Calculated properties

Formula, System, Theory, Remark, "Harmonic ΔG_ads at 200 °C, 10 Pa [eV]", "Harmonic ΔG_ads at 300 °C, 10 Pa [eV]", "Harmonic ΔG_ads at 400 °C, 10 Pa [eV]"
AlH2(dmap) adsorbed on Al-terminated θ-CuAl2(001), dmap: 1-dimethylamino-2-propoxide, rev-vdW-DF2, this method missed its lab check on binding energies, -0.77, -0.47, -0.17
AlCl adsorbed on Ru(0001), -, r²SCAN+rVV10//rev-vdW-DF2, the same calculation in rev-vdW-DF2 missed its lab check on binding energies, -2.41, -2.19, -1.96
TiI4 on the Si/Ti-terminated C54 TiSi2(131) surface (a < b < c setting), -, optB88-vdW//rev-vdW-DF2, "the same calculation in rev-vdW-DF2 missed its lab check on binding energies; some starts fell apart, so it may be short-lived", -2.52, -2.24, -1.96
Al(CH3)2F on Al/Rh-terminated RhAl(110), -, optB88-vdW//rev-vdW-DF2, the same calculation in rev-vdW-DF2 missed its lab check on binding energies, -0.26, 0.03, 0.31